Simulation summary

At the RPA@r²SCAN level, Li3CrH6 [C2/m] shows a formation energy from the elements of -0.26 eV atom⁻¹. At the rSCAN level, Ta2TiSiC4 [P3m1] (P3m1 order with 30% unlike pairs) (remark: doubtful: it includes the strain energy of another functional's geometry) shows a formation energy from the elements of -0.17 eV atom⁻¹.